DFT results

compound & space group & case & functional & bulk modulus [GPa] \\
\hline
Nd4As3H3 & No. 220 & - & r2SCAN+rVV10 & 75 \\
ZrFeBe2 & No. 166 & spin polarisation off & r2SCAN & 150 \\
BaAgIn & No. 187 & - & r2SCAN & 34 \\
CsRu2As2 & No. 139 & - & r2SCAN & 43 \\
zircon-type GdCrO4 & - & - & r2SCAN+U & 133 \\
CsUOCl4 & No. 83 & - & r2SCAN & 20 \\
LiAlTiO4 & No. 74 & - & r2SCAN & 153 \\
ArTl2F6 & Fm-3m & - & r2SCAN & 81 \\
Nb4SiTe2S2 & No. 139 & - & r2SCAN+rVV10 & 59 \\
KLaSe2 & No. 123 & spin polarisation off & r2SCAN & 40 \\
Ti4Ni9Ga3 & No. 221 & - & PBE & 171 \\
B2 LaMg & Pm-3m & - & PBE & 34 \\